First-principles data

formula; space group; case; functional; remark; result
CsScNb2O7; P4/mmm; -; SCAN; doubtful: it includes the strain energy of another functional's geometry; E_form -2.90 eV per atom
LiNbSO; Imm2; -; DFT-PBE; -; theoretical Eg 0.00 eV
Li5TaO5; C2/m; under uniaxial strain of +0.8% in the [100] direction; DFT-PBE; -; atomic volume 10.0 A^3/atom
In2NiAg; F-43m; -; PET-OMat-S (machine-learned potential); -; atomic volume 18.6 A^3/atom
WRuO4; Cmmm; +2% biaxial strain in the (010) plane; DFT-PBE; -; "DOS within ~0.2 eV of EF 0.460 states/eV per atom; strain energy Es 16.64 meV per atom; mean biaxial stress (tension positive) 11.04 GPa"
Mg5Sn2O7; C2/m; lattice parameters set to Mg5Zn2O7 values; optB86b-vdW; -; direction-averaged hole mass mh (harmonic mean) 0.662 m_0
TiV2; Fd-3m; -; rev-vdW-DF2; -; DOS within ~0.2 eV of EF 2.687 states/eV per atom
LaNi3B4O12; R32; -; PBE+U; -; magnetic moment per atom 0.15 μB/atom